First-principles data

Rh7Sn (Fm-3m); PET-MAD-S 1.6 (machine-learned potential); atomic volume 14.3 Å^3/atom
Ba2CaH6 (P-3m1); revTPSS; atomic volume 15.9 Å^3/atom
BaSiCl5F (I4mm); PET-MAD-S 1.6+D3(BJ) (machine-learned potential); atomic volume 32.0 Å^3/atom
Ga2AlBP4 (P3m1), -1.5% (10-10) biaxial strain; GFN1-xTB (tight binding); atomic volume 19.3 Å^3/atom
Pd2In3 (P-3m1); PBEsol; atomic volume 19.6 Å^3/atom
Cs3Ag2Cl2Br3 (I4/mmm), +2% uniaxial strain along [110]; rev-vdW-DF2; atomic volume 37.8 Å^3/atom
Ca2AuZn2 (Immm); vdW-DF-cx; atomic volume 21.5 Å^3/atom
K3VSe4 (I-43m); r2SCAN; atomic volume 31.3 Å^3/atom
V2AgGa (P4/mmm); PBEsol; atomic volume 14.1 Å^3/atom
In3Al2As3Sb2 (R3m); r2SCAN+SOC; atomic volume 28.8 Å^3/atom
Na2YBiSe4 (P2/m); PET-MAD-S 1.6 (machine-learned potential); atomic volume 26.4 Å^3/atom
AgCuAl4 (P4/mmm); HISS; atomic volume 17.2 Å^3/atom
Ba2Ag2Bi2SeS5 (Pm); r2SCAN; atomic volume 26.8 Å^3/atom
Rb2P3N3 (Fmmm); BEEF-vdW; atomic volume 28.0 Å^3/atom
TlLiCd3O4 (Cm); PBEsol; atomic volume 15.0 Å^3/atom
BeAg2GeSe4 (I-42m); r2SCAN+rVV10; atomic volume 22.7 Å^3/atom
Pb2SnSTe2 (P3m1); PET-OMat-S (machine-learned potential); atomic volume 31.8 Å^3/atom
Ba3Au2Zn2As4 (P-3m1); r2SCAN; atomic volume 26.3 Å^3/atom
Ti2GaO (R3m); HSE06; atomic volume 12.6 Å^3/atom
Ga2AlPSb2 (Imm2); r2SCAN; atomic volume 25.9 Å^3/atom
TiSi4C5 (R3m); PET-OMat-S+D3(BJ) (machine-learned potential); atomic volume 10.8 Å^3/atom
AgMg3Zn2 (Amm2); r2SCAN; atomic volume 17.6 Å^3/atom
MnHfF6 (R-3); PBEsol; atomic volume 17.1 Å^3/atom
Cd5SSe4 (R3m); Stillinger-Weber (force field); atomic volume 27.1 Å^3/atom
BeZnTe2 (P-4m2), uniaxial strain ∥ [110]: -1.6%; r2SCAN; atomic volume 25.4 Å^3/atom
SrMgTe2 (R-3m); PET-OMAD-S (machine-learned potential); atomic volume 30.5 Å^3/atom
V4W (R-3m), P = 12 GPa; BEEF-vdW; atomic volume 13.3 Å^3/atom
FrLiHgS2 (I-4m2); PBEsol; atomic volume 25.5 Å^3/atom
SrLa2TiO6 (R-3); SevenNet-l3i5 (machine-learned potential); atomic volume 15.1 Å^3/atom
ZnBiS2Cl (C2/m); WC; atomic volume 21.2 Å^3/atom
Mg3Rh3In (R-3m); r2SCAN; atomic volume 17.1 Å^3/atom
LiSrZnF6 (P312); mBEEF; atomic volume 13.6 Å^3/atom